Simulation summary

r²SCAN predicts that a Ta3Nb4(110) slab (space group I4/mmm, No. 139) (9.3 Å film) has a mean nearest-neighbour distance of 2.760 Å, a film thickness measured between the outermost atomic centers of 6.873 Å and a shortest interatomic contact of 2.728 Å.
GGA-PBEsol predicts that a (010)-oriented film of Sc6Zn5Sn (about 7 Å thick ({110} on the underlying cubic axes)) has a WF of 3.88 eV.
HSE12s predicts that SiSbTe3 (space group R-3) has an electron effective mass of 0.14 m0.
GGA-PBEsol predicts that Au3In2Bi2 (space group C2/m, No. 12) has an average volume per atom of 24.3 Å^3/atom.
PET-MAD-S 1.6 (machine-learned potential) predicts that PdCu5Zn6 (space group Cmmm, No. 65) has an average volume per atom of 12.8 Å^3/atom.
vdW-DF-cx gives cadmium replacing indium in ordered In0.5Ga0.5Sb (space group C222, No. 21) (1 in 8) a density of states N(E) averaged over approximately E_F ± 0.4 eV of 0.385 states/eV per atom.
GGA-PBEsol predicts that gold replacing platinum (site 3 of 5) in Pt7Cu5 (space group C2, No. 5) (1 in 21) has a density of states N(E) averaged over approximately E_F ± 0.4 eV of 0.877 states/eV per atom.
r2SCAN+rVV10 predicts that nitrogen replacing oxygen (site 3 of 3) in Sn5O6 (space group P21/c, No. 14) (4.17% N) (remark: doubtful: the moment doesn't fit the electron count, so bands are partly filled on this k-mesh) has a theoretical widest band gap in the vicinity of the Fermi level of 1.266 eV and a theoretical E_LUMO − E_HOMO of 0.000 eV.
HSE12 predicts that tellurium replacing selenium (site 2 of 2) in InGa5Se2S4 (space group Cm, No. 8) (1 in 6) has a theoretical widest band gap in the vicinity of the Fermi level of 2.281 eV and a theoretical E_LUMO − E_HOMO of 2.281 eV.
LDA (VWN) gives beta-Cr2N (space group P-31m, No. 162) a density of states N(E) averaged over approximately E_F ± 0.4 eV of 1.048 states/eV per atom.
r²SCAN predicts that Ga substituting for Ge in CaYAuGe (space group F-43m) (1 in 8) has a density of states N(E) averaged over approximately E_F ± 0.4 eV of 0.285 states/eV per atom.
PBEsol+DMFT gives neutral interstitial hydrogen in Co7P4 (space group P-6m2, No. 187) (33-atom cell) a maximum dynamically screened moment of a d shell in the paramagnetic state of 0.581 μ_B and a largest equal-time local magnetic moment of any d shell of 1.470 μ_B.